Calculated properties

1. NbCo2B [P21/c]: r2SCAN unscreened plasma frequency 1.25 eV, Fermi velocity v_F (rms) 1.19 ×10⁵ m/s, λ × ρ_0 41.1 ×10⁻¹⁶ Ω m², plasma frequency along the direction where it is lowest 1.17 eV, maximum plasma energy ħω_p 1.31 eV, best-axis ρλ 37.3 ×10⁻¹⁶ Ω m²
2. Al2 Ru3 Sc2 [C2/m]: r2SCAN unscreened plasma frequency 2.10 eV, Fermi velocity v_F (rms) 3.50 ×10⁵ m/s, λ × ρ_0 41.2 ×10⁻¹⁶ Ω m², plasma frequency along the direction where it is lowest 1.72 eV, maximum plasma energy ħω_p 2.33 eV, best-axis ρλ 34.3 ×10⁻¹⁶ Ω m²
3. Mn1 Ni1 Rb2 Se4 [Fddd]: r2SCAN+rVV10 unscreened plasma frequency 1.78 eV, Fermi velocity v_F (rms) 3.02 ×10⁵ m/s, λ × ρ_0 50.3 ×10⁻¹⁶ Ω m², plasma frequency along the direction where it is lowest 0.30 eV, maximum plasma energy ħω_p 2.99 eV, best-axis ρλ 18.5 ×10⁻¹⁶ Ω m²
4. Cu6 Ga1 Sc12 [Im-3]: r2SCAN unscreened plasma frequency 1.72 eV, Fermi velocity v_F (rms) 2.12 ×10⁵ m/s, λ × ρ_0 40.9 ×10⁻¹⁶ Ω m²
5. Ag1 Ga1 V1 [P2_1/m]: r2SCAN unscreened plasma frequency 2.99 eV, Fermi velocity v_F (rms) 4.11 ×10⁵ m/s, λ × ρ_0 24.3 ×10⁻¹⁶ Ω m², plasma frequency along the direction where it is lowest 1.30 eV, maximum plasma energy ħω_p 4.33 eV, best-axis ρλ 12.3 ×10⁻¹⁶ Ω m²
6. Ag6 Mg5 [Immm]: r2SCAN unscreened plasma frequency 6.73 eV, Fermi velocity v_F (rms) 10.1 ×10⁵ m/s, λ × ρ_0 11.6 ×10⁻¹⁶ Ω m², plasma frequency along the direction where it is lowest 6.19 eV, maximum plasma energy ħω_p 7.09 eV, best-axis ρλ 10.6 ×10⁻¹⁶ Ω m²
7. Au1 Rh1 Te2 [R-3m]: r2SCAN+rVV10 unscreened plasma frequency 1.40 eV, Fermi velocity v_F (rms) 3.58 ×10⁵ m/s, λ × ρ_0 92.5 ×10⁻¹⁶ Ω m², plasma frequency along the direction where it is lowest 1.29 eV, maximum plasma energy ħω_p 1.60 eV, best-axis ρλ 75.2 ×10⁻¹⁶ Ω m²
8. Ca1 F5 Zn1 [C2/c]: r2SCAN unscreened plasma frequency 1.14 eV, Fermi velocity v_F (rms) 1.74 ×10⁵ m/s, λ × ρ_0 67.3 ×10⁻¹⁶ Ω m², plasma frequency along the direction where it is lowest 0.86 eV, maximum plasma energy ħω_p 1.41 eV, best-axis ρλ 44.9 ×10⁻¹⁶ Ω m²
9. Hf4Ni3Al16 [P4/mmm]: r2SCAN unscreened plasma frequency 3.82 eV, Fermi velocity v_F (rms) 4.95 ×10⁵ m/s, λ × ρ_0 18.0 ×10⁻¹⁶ Ω m², plasma frequency along the direction where it is lowest 3.14 eV, maximum plasma energy ħω_p 4.12 eV, best-axis ρλ 15.9 ×10⁻¹⁶ Ω m²
10. As1 Ca1 Zr1 [P4/nmm]: r2SCAN unscreened plasma frequency 2.92 eV, Fermi velocity v_F (rms) 5.63 ×10⁵ m/s, λ × ρ_0 32.8 ×10⁻¹⁶ Ω m², plasma frequency along the direction where it is lowest 0.58 eV, maximum plasma energy ħω_p 3.56 eV, best-axis ρλ 22.2 ×10⁻¹⁶ Ω m²
11. Cl12 K5 U2 [C2/m]: r2SCAN+U unscreened plasma frequency 0.09 eV, Fermi velocity v_F (rms) 0.10 ×10⁵ m/s, λ × ρ_0 625 ×10⁻¹⁶ Ω m², plasma frequency along the direction where it is lowest 0.05 eV, maximum plasma energy ħω_p 0.13 eV, best-axis ρλ 321 ×10⁻¹⁶ Ω m²
12. Hf2 Ir1 Mn1 [P4/mmm]: r2SCAN unscreened plasma frequency 2.66 eV, Fermi velocity v_F (rms) 4.38 ×10⁵ m/s, λ × ρ_0 33.8 ×10⁻¹⁶ Ω m², plasma frequency along the direction where it is lowest 2.09 eV, maximum plasma energy ħω_p 2.91 eV, best-axis ρλ 27.9 ×10⁻¹⁶ Ω m²